## B25C6N25 (Imm2)
the study of doping limits (r²SCAN+rVV10, against HSE06's band edges) results
p-type pinning energy relative to the VBM: -1.02 eV
n-type pinning energy below the CBM: -0.42 eV

## Al2Rh3Co3 (P4/mmm)
DFT-r2SCAN results
remark: the magnetic order is undecided
magnetic moment per atom: 0.84 μB per atom

## Ti10BSb6 (P-31m)
DFT-r2SCAN results
ρ_calc: 6.73 g/cm^3
decomposition energy (negative if stable): -12 meV per atom
cohesive energy: 4.65 eV/atom
total density of states (TDOS) at EF: 0.67 per eV per atom

## Bi7Ta3O18 (C2/m)
DFT-HSE06 results
calculated electronic band gap: 3.55 eV

## AuPt3Fe4 (P4/mmm)
DFT-r2SCAN results
volume per atom: 14.2 Å^3/atom

## Al4InSb4As (R3m)
G₀W₀@r²SCAN (with r²SCAN's spin-orbit coupling added) results
calculated direct bandgap Eg,dir (G0W0 with SOC): 1.11 eV
calculated ΔEg (direct minus fundamental, SOC-corrected G0W0): 0.00 eV

## PdBa2 (P-3m1)
DFT-r2SCAN results
bulk modulus: 13 GPa

## VK2SbS5 (Pnma)
r²SCAN+rVV10 results
calculated direct band gap: 1.69 eV

## La2MnNbO6 (P21/c)
DFT-r2SCAN results
volume per atom: 13.3 Å^3/atom

## Sc4TaC4Br (R-3m)
DFT-r2SCAN results
shear modulus: 98 GPa
Young's modulus (Y): 240 GPa

## Ni4MgO8 (R-3m)
r²SCAN+U+rVV10, without spin-orbit coupling, at 300 K results
m*_DOS,e: 2.31 m_e
hole density-of-states effective mass: 4.65 m_e

## Al3GaLi4O8 (P1)
DFT-r2SCAN results
bulk modulus: 99 GPa

## BiK3O (Cm), hydrogen in an interstitial position (H_i)
r²SCAN+rVV10, against HSE06's band edges results
donor level below the CBM: 0.82 eV
acceptor ionization energy ΔEA from the valence band edge: 0.43 eV
depth ΔE of the deepest defect level from the closer of Ec and Ev: 0.43 eV
H⁺ interstitial formation energy at the valence band edge: 0.58 eV

## Na12Nb4O15(O2) (Cm)
DFT-HSE06 results
ΔHf: -2.17 eV/atom

## HfBe4N4 (R3m)
DFT-r2SCAN results
ρ_calc: 5.90 g/cm^3
decomposition energy (negative if stable): 164 meV per atom
cohesive energy: 5.75 eV/atom

## BiCu2O4 (I41/a), (213) surface
r²SCAN+U+rVV10 results
γ_surf: 1.30 J/m²

## Sn9Ru14Ta5 (I4/mmm)
DFT-r2SCAN results
ρ_calc: 12.43 g/cm^3
decomposition energy (negative if stable): 34 meV per atom
cohesive energy: 5.87 eV/atom
total density of states (TDOS) at EF: 0.27 per eV per atom

## Cs8PbSn7I8O48 (P312)
r²SCANh results
magnetic moment per atom: 0.00 μB per atom

## YB3C3 (Pm-3n)
DFT-HSE06 results
calculated electronic band gap: 1.03 eV

## Bi2SiO5 (bismuth metasilicate) (Cmc21)
r²SCAN+rVV10 results
volume per atom: 13.7 Å^3/atom

## α-GeSe (Pnma), (001) surface
r²SCAN+D4 results
γ_surf: 0.31 J/m²

## AcCo2Si2 (P4/nmm)
DFT-r2SCAN results
bulk modulus: 91 GPa

## Nd16O25 (R3)
DFT-r2SCAN results
remark: 4f moments left out; the magnetic order is undecided
largest site-resolved magnetic moment: 0.79 Bohr magnetons
μ_0M_s: 0.03 T
E(lowest non-FM order) − E(FM): 3 meV per magnetic atom

## AuPdFe2 (P4mm)
DFT-r2SCAN results
volume per atom: 14.3 Å^3/atom